Simulation summary

According to r²SCAN+U, Ba4Nb3VO12 (Im-3m, no. 229) has a dNN(Nb–O) of 1.98 Å, a dNN(V–O) of 2.11 Å and a dNN(Ba–O) of 2.89 Å.